[DFT (r2SCAN)] In₂Se₃ monolayer (α-In₂Se₃ type), in a form with sixfold metals and the middle anion centred (AbCaB), on the polar form's lattice (remark: not checked against measurements): energy relative to the polar form = 152.19 meV per 5-atom cell